| Crystal | System | Functional | Remark | Vacancy-mediated migration barrier of substitutional W on Mo sites along [-111], as an W–vacancy pair [eV] | Vacancy-mediated migration barrier of substitutional W on Mo sites along [1-12], as an W–vacancy pair [eV] | Migration activation energy Em of interstitial(cy) W parallel to [-111] [eV] | Migration activation energy Em of interstitial(cy) W parallel to [1-12] [eV] |
|---|---|---|---|---|---|---|---|
| W interface diffusion at the Mo(110) ∥ β-Si3N4(0001) CSL interface | matched at 15:2 surface cells, rotated by 19.5°, Si3N4 strained by 3.6% and 1.5% | DFT (PBEsol) | the same calculation in r2SCAN missed its lab check; an idealized interface | 3.09 | 3.09 | 4.36 | 4.36 |